Computed values

short-circuited RhAl/BaTiO3/RhAl (001) heterostructure with Rh-terminated RhAl and with BaTiO3 in the tetragonal P4mm phase, 17 cation planes thick, ending in TiO2, CsCl-type RhAl strained to fit the film, abrupt single-domain model, planes counted from the interface that the polarization points away from; r²SCAN+rVV10 (remark: not checked against measurements; the electrode is strained by up to 5.7%); out-of-plane component of the cation–anion relative polar displacement for cation layer 7: 0.11 Å; out-of-plane component of the cation–anion relative polar displacement for cation layer 8: 0.09 Å; out-of-plane component of the cation–anion relative polar displacement for cation layer 9: 0.11 Å; out-of-plane component of the cation–anion relative polar displacement for cation layer 10: 0.09 Å; out-of-plane component of the cation–anion relative polar displacement for cation layer 11: 0.11 Å; out-of-plane component of the cation–anion relative polar displacement for cation layer 12: 0.09 Å
free-standing (111) slab of polar orthorhombic (Pca21) HfO2 with 3 cation layers, polar axis c, with 1 × (OH⁻ added on the positive face and H⁺ added on the negative face) per 45 Å² cell; r²SCAN+rVV10 (remark: not checked against measurements); CN_eff (cation layer 1 from the polarization's positive face): 6.1; CN_eff (cation layer 2 from the polarization's positive face): 6.7; CN_eff (cation layer 3 from the polarization's positive face): 5.9
single ruthenium adatom at the Mg-substituted A step (square microfacet) of Ru(0001), Mg in every third edge site; transition-state theory on r²SCAN+rVV10 with PBEsol's prefactor (remark: this method missed its lab check on barriers; the adatom is metastable, as it's lower once it enters or rearranges the surface; the slab's magnetism may be an artefact; the added element's arrangement is assumed; the prefactor is assumed, and may be tenfold off); Γex per path for step descent at 25 °C: 220000 s⁻¹; Γex per path for step descent at 100 °C: 6.1e+06 s⁻¹; Γex per path for step descent at 250 °C: 2.7e+08 s⁻¹; Γex per path for step descent at 400 °C: 2.2e+09 s⁻¹
CH2C(OH)CHCO adsorbed on Ni(111); optB88-vdW//rev-vdW-DF2 (remark: the same calculation in rev-vdW-DF2 missed its lab check on binding energies); free energy of adsorption with harmonic vibrational contributions at 200 °C and 10 Pa: -0.88 eV; free energy of adsorption with harmonic vibrational contributions at 300 °C and 10 Pa: -0.57 eV; free energy of adsorption with harmonic vibrational contributions at 400 °C and 10 Pa: -0.27 eV
alpha-Ga2O3 (R-3c), Mo on Ga's site, charge +3, no free-carrier scattering, 1e20 defects/cm³, averaged over directions; HSE06 (partly with r²SCAN force constants) + T-matrix and Boltzmann transport (remark: the same calculation in r2SCAN missed its lab check on dopants that give free carriers; the defect's scattering is probably a little low; the change in the bonds probably reaches beyond the atoms calculated); reduction in lattice thermal conductivity at 300 K: 17 %; additional thermal resistivity at 300 K: 14 m K/kW
amorphous Si3N4 surface with 4.3 NH2 nm⁻² and 4.3 NH nm⁻², trimethoxy(propyl)silane adsorbed, 1.16 nm² cell; r²SCAN+rVV10 (remark: one patch of a glass that a learned potential made; the slab has a lower form); shortest distance from the molecule's O to the surface's H: 2.13 Å; net molecular charge in the adsorbed state (Bader partitioning): -0.01 e
antiperovskite Sc3InC (Pm-3m), r2SCAN structure; r²SCAN + Boltzmann transport with a constant mean free path (remark: this method missed its lab check; its Fermi surface is small, so slight doping could change this greatly); weak-field ordinary Hall coefficient at 295 K: -147 ×10⁻¹⁰ m³/C
amorphous SiO2 surface bearing 4.1 OH groups per nm², reaction PH2(tBu) → C4H10P* + H* (by P-H scission, with the H going to the surface's O, opening one of the surface's Si-O bonds; PH2(tBu) = (tert-butyl)phosphine), 1.45 nm² cell; r²SCAN+rVV10 (remark: not checked against measurements; one patch of a glass that a learned potential made; the slab has a lower form); ΔE, separated reactants → adsorbed products: 0.43 eV
O vacancy in amorphous In–Ga–Zn–O with a cation ratio In:Ga:Zn of 2:1:2, mean over samples, Fermi level at the conduction band minimum, against ½O2; HSE06 (remark: a learned potential made the glass; not checked against measurements); E_f + Em (lowest formation energy, long-range migration barrier), q = +2: 3.14 eV
amorphous In-Ga-Zn oxide (In:Ga:Zn = 2:1:1), O atom (bonded to 2 In, 1 Ga and 1 Zn; 2.83 Å from the defect) at interstitial H (charge -1; as H on metal; nearest metals Zn at 1.6 Å, In at 1.8 Å, In at 3.2 Å, In at 3.4 Å and Ga at 3.5 Å); HSE06 on r²SCAN geometries (remark: such values missed their lab check; a learned potential made the glass; usually not the lowest form at this charge; includes a lasting rearrangement of the glass; the sign means little, as η is near 1); nuclear quadrupole coupling constant C_Q of ¹⁷O: -3.10 MHz
amorphous Al2O3 surface bearing 7.2 OH groups per nm², reaction O-H* + MoCl5 → O-MoCl4* + HCl at a full inhibitor layer of butyltrihydroxysilane (bound by Si(nBu)(OH)3 + OH* → SiC4H11O3* + H2O; 3.6 per nm²), less one molecule per cell,, 1.11 nm² cell; r²SCAN+rVV10 (remark: an unconfirmed saddle; one patch of a glass that a learned potential made; the reference layer relaxed to a lower form; the slab has a lower form); length of the reacting H–Cl bond in the transition-state structure: 1.50 Å; length of the reacting Mo–O bond in the transition-state structure: 1.76 Å; length of the reacting O–H bond in the transition-state structure: 1.28 Å; length of the reacting Mo–Cl bond in the transition-state structure: 2.75 Å
reaction Mo((CH3)3CN)2(N(CH3)2)* → Mo((CH3)3CN)2* + N(CH3)2* on Mo(321); RPBE//rev-vdW-DF2; forward barrier Ea,fwd, referenced to the adsorbed reactant: 0.49 eV